| formula | theory | remark | static dielectric constant |
|---|---|---|---|
| 59.2SiO2·12.4La2O3·22.5TiO2·5.9Al2O3 glass | DFT-r2SCAN | a learned potential made the glass | 11.5 |
| amorphous Ge23Ag10Te37S30 | DFT-r2SCAN | a learned potential made the glass | 19.3 |
| amorphous Ge20P10Se70 | DFT-r2SCAN | a learned potential made the glass | 8.85 |
| Ge24Sb20Te30Se26 glass | DFT-r2SCAN | a learned potential made the glass | 26.9 |